Simulation summary

P42/nmc-phase HfO2 (tetragonal), polar-phase (111) in-plane lattice, ε_∥ = +1%, this phase in its lowest-energy epitaxial orientation by r2SCAN+rVV10 (remark: this method missed its lab check) -> ΔE relative to the polar Pca2_1 film 77.7 meV per formula unit